Simulation summary

## hexagonal Ti7MoN8 [P63/mmc, no. 194]
r2SCAN results
elastic shear modulus: 183 GPa
modulus of elasticity: 457 GPa

## tetragonal Ca4Sb2Te [I-42d, no. 122], (112) slab
r²SCAN+rVV10 results
surface formation energy: 0.78 J/m2